Simulation summary

According to PET-OMat-S (machine-learned potential), VMo2 in P21/m (remark: without LO-TO splitting) has a highest zone-center phonon frequency of 266 cm-1.
According to MGGAC, RbCuC2 in P4/mmm (remark: doubtful) has a mean electron effective mass of 0.51 m_e.
According to MS-B86bl, FeMn2Pt9 in No. 164 (remark: doubtful: it includes the strain energy of another functional's geometry) has a formation energy of -0.41 eV/atom.
At the DFT-PBEsol level, Ag2Cu3 in R-3m shows a volume of 13.7 Å³/atom.
According to DFT (r2SCAN), 4Hb-Se2Ta (+2.4% equibiaxial strain in (10-10)) has a density of states within about 0.4 eV of the Fermi level of 0.542 states/eV per atom.
At the DFT-PBEsol level, AgHgLiSiTe4 in No. 7 shows a volume of 30.1 Å³/atom.
At the PET-OMat-S (machine-learned potential) level, Ga2InP4Ti in No. 111 shows a formation energy of -0.33 eV/atom.
According to DFT-PBEsol, Cu3In8Ir in No. 221 (P = 3 GPa) has a volume of 19.9 Å³/atom.
According to vdW-DF-cx, C2H4N2S2 in P21/c (at 4 GPa) has a lowest optical phonon at the zone centre (negative if imaginary) of 94.35 cm⁻¹.
At the hybrid DFT (HSE06) level, BaPt2SrZn3 in No. 8 shows a density of states within about 0.2 eV of the Fermi level of 0.362 states/eV per atom.
At the DFT-PBEsol level, FeMn3Zn12 in No. 229 (remark: doubtful) shows a largest spin moment on one atom of 2.613 μB.
According to DFT (r2SCAN), Ge3OTi4 in No. 65 has a density of states within about 0.2 eV of the Fermi level of 0.655 states/eV per atom.
At the DFT (r2SCAN) level, GeNi5 in No. 67 (magnetic ordering: ferromagnetic) shows a calculated band gap of 0.00 eV.
According to DFT (LDA), S6SnTiZr in No. 146 has a calculated smallest direct gap of 0.642 eV.
According to vdW-DF-cx, C5H4Br2OS2 in C2/c (at 4 GPa) has a hole mass (harmonic mean over directions) of 0.756 m_e.
According to DFT (r2SCAN), Al5B2P7 in No. 160 has a volume of 18.0 Å³/atom.
At the PET-OMAD-S (machine-learned potential) level, Cd3HgS4 in No. 38 (-1.5% equibiaxial strain in (010)) shows an energy relative to the unstrained cell of 3.026 meV/atom and a mean in-plane stress, positive in tension of -1.230 GPa.
According to DFT (r2SCAN), Co4CuIn3 in No. 156 has a density of states within about 0.2 eV of the Fermi level of 0.480 states/eV per atom, a spin polarisation near the Fermi level of -30.52 % and a largest spin moment on one atom of 1.987 μB.
At the LAK level, AlB4N5 in I-4m2 (-1% biaxial strain in the (100) plane) shows a hole mass (harmonic mean over directions) of 0.961 m_e, an energy relative to the unstrained cell of 4.120 meV/atom and a mean in-plane stress, positive in tension of -9.202 GPa.
According to DFT (r2SCAN), Al5Co2Nb in No. 139 has a calculated band gap of 0.00 eV.
According to DFT (r2SCAN), GeRh8 in No. 139 (-1.5% equibiaxial strain in (110)) has a strain normal to the (110) plane of 2.051 %.
According to hybrid DFT (HSE06), AuSbZn in No. 186 (-3% equibiaxial strain in (0001)) has a density of states within about 0.2 eV of the Fermi level of 0.355 states/eV per atom.
According to hybrid DFT (HSE06), AlAu3Mn in No. 11 has a volume of 16.7 Å³/atom.
According to BLYP+D3, AlIn3Sb4 in No. 8 has a volume of 35.5 Å³/atom.